Calculated properties

| compound | symmetry | system | theory | remark | result | measured |
|---|---|---|---|---|---|---|
| Cu2CoSn | Fm-3m | at 8 GPa | PBEsol | - | density of states within about 0.2 eV of the Fermi level 0.740 states/eV per atom; mean Fermi velocity 4.300 10⁵ m/s; spin polarisation near the Fermi level -26.95 %; largest spin moment on one atom 0.471 μB | - |
| NiLiOS | #160 | under an applied pressure of 8 GPa | r2SCAN | - | density of states within about 0.2 eV of the Fermi level 0.532 states/eV per atom; mean Fermi velocity 2.850 10⁵ m/s | - |
| MoHfN₂ | #187 | - | PBEsol | - | density of states within about 0.2 eV of the Fermi level 0.426 states/eV per atom; mean Fermi velocity 4.890 10⁵ m/s | - |
| CrNbC | #156 | - | PBE | - | density of states within about 0.2 eV of the Fermi level 0.494 states/eV per atom; mean Fermi velocity 3.666 10⁵ m/s | - |
| Heusler SnCo₂Ti | #225 | - | LDA | doubtful | density of states within about 0.2 eV of the Fermi level 0.747 states/eV per atom | - |
| rock-salt NbC | Fm-3m | - | PBE | - | density of states within about 0.2 eV of the Fermi level 0.371 states/eV per atom; mean Fermi velocity 8.037 10⁵ m/s | - |
| TaVBa₂O₆ | #123 | - | r2SCAN | - | density of states within about 0.2 eV of the Fermi level 0.239 states/eV per atom; spin polarisation near the Fermi level 87.91 %; largest spin moment on one atom 1.429 μB | - |
| InPd₂As | #31 | - | MS2 | - | density of states within about 0.2 eV of the Fermi level 0.280 states/eV per atom | - |
| AgMo | #65 | - | LDA | - | density of states within about 0.2 eV of the Fermi level 0.727 states/eV per atom | - |
| CdTi₂Si | #47 | +3.6% shear deformation between [010] and [100] | r2SCAN | - | density of states within about 0.2 eV of the Fermi level 0.794 states/eV per atom; mean Fermi velocity 2.566 10⁵ m/s; energy relative to the unstrained cell 5.637 meV/atom; shear stress 3.100 GPa | - |
| Sn₅Ge₃ | #8 | - | rSCAN | - | density of states within about 0.2 eV of the Fermi level 0.035 states/eV per atom | - |
| ReMoSe₄ | - | free-standing 2D crystal, under an in-plane biaxial strain of +0.75% | r2SCAN | - | density of states within about 0.2 eV of the Fermi level 0.431 states/eV per atom | - |
| hcp In | - | - | optB88-vdW | - | density of states within about 0.2 eV of the Fermi level 0.473 states/eV per atom; mean Fermi velocity 12.39 10⁵ m/s | - |
| InAuPdZr | #99 | using the ZrNiAuIn cell parameters | PBE | - | density of states within about 0.2 eV of the Fermi level 0.549 states/eV per atom; mean Fermi velocity 4.515 10⁵ m/s | - |
| Ni₂CoSi₆ | #71 | under an applied pressure of 10 GPa | r2SCAN | - | density of states within about 0.2 eV of the Fermi level 0.114 states/eV per atom | - |
| WNbAsP₃ | #8 | biaxial ε_∥ = +1.2%, (001) plane | r2SCAN | - | density of states within about 0.2 eV of the Fermi level 0.411 states/eV per atom | - |
| Hf2SeTe3 | P3m1 | at 6 GPa | rVV10 | - | density of states within about 0.2 eV of the Fermi level 0.407 states/eV per atom | - |
| AlTi₃N₄ | #221 | using the Sc₃AlN₄ cell parameters | PBEsol | - | density of states within about 0.2 eV of the Fermi level 0.472 states/eV per atom; shear modulus (Hill average) 103.8 GPa; Young's modulus (Hill average) 250.1 GPa; elastic constant C11 231.5 GPa; elastic constant C12 96.00 GPa; elastic constant C44 138.1 GPa | - |
| TiMo2Si6 | C222 | - | PBE | - | density of states within about 0.2 eV of the Fermi level 0.386 states/eV per atom | - |
| TaWO4 | I-4m2 | - | LDA | - | density of states within about 0.2 eV of the Fermi level 0.229 states/eV per atom | - |
| 3R-CaSi2 | R-3m | +2.4% biaxial strain in the (0001) plane | PBEsol | - | density of states within about 0.2 eV of the Fermi level 0.257 states/eV per atom; mean Fermi velocity 4.243 10⁵ m/s; energy relative to the unstrained cell 12.15 meV/atom; mean in-plane stress, positive in tension 3.573 GPa | - |
| Zr₂CSn MAX phase | - | [112̄0] axis strained uniaxially by -0.8% | PBE | - | density of states within about 0.2 eV of the Fermi level 0.415 states/eV per atom; energy relative to the unstrained cell 0.719 meV/atom; uniaxial stress, positive in tension -1.478 GPa | - |
| antifluorite SnMg₂ | - | using the Mg₂Pb cell parameters | PBEsol | - | density of states within about 0.2 eV of the Fermi level 0.090 states/eV per atom | - |
| RuSrO₃ | #140 | - | WC | - | density of states within about 0.2 eV of the Fermi level 0.483 states/eV per atom; spin polarisation near the Fermi level -28.58 %; largest spin moment on one atom 1.120 μB | RuSrO3 (perovskite, Pnma): ordered moment 1.4 μB (for Ru, neutron diffraction) |
| Cu₂LaGe₂ | #139 | under an applied pressure of 8 GPa | r2SCAN | - | density of states within about 0.2 eV of the Fermi level 0.251 states/eV per atom | - |
| PtIrSi₂ | #25 | - | PBEsol | - | density of states within about 0.2 eV of the Fermi level 0.381 states/eV per atom; mean Fermi velocity 4.970 10⁵ m/s | - |
| Sr₃Ba₃Cs₂ | #160 | [0001] axis strained uniaxially by -1% | PBE+D4 | - | density of states within about 0.2 eV of the Fermi level 1.651 states/eV per atom | - |
| ZrHfC2 | R-3m | - | r2SCAN | - | density of states within about 0.2 eV of the Fermi level 0.127 states/eV per atom | - |
| NiFe | R-3m | - | LDA | - | density of states within about 0.2 eV of the Fermi level 1.036 states/eV per atom; mean Fermi velocity 3.171 10⁵ m/s; spin polarisation near the Fermi level -40.52 %; largest spin moment on one atom 2.363 μB | Fe0.5Ni0.5 (alloy, Fm-3m): ordered moment 2.54 μB (single crystal, for Fe, 300 K, disordered, neutron scattering) |
| GaAgPtZn | #216 | - | r2SCAN | - | density of states within about 0.2 eV of the Fermi level 0.294 states/eV per atom; mean Fermi velocity 11.12 10⁵ m/s | - |
| SnSb | P4/mmm | +0.75% uniaxial strain along [110] | PBE+D3(BJ) | - | density of states within about 0.2 eV of the Fermi level 0.539 states/eV per atom; energy relative to the unstrained cell 0.064 meV/atom; uniaxial stress, positive in tension 0.100 GPa | - |
| PtPdGe2 | Pmc21 | - | PBEsol | - | density of states within about 0.2 eV of the Fermi level 0.256 states/eV per atom | - |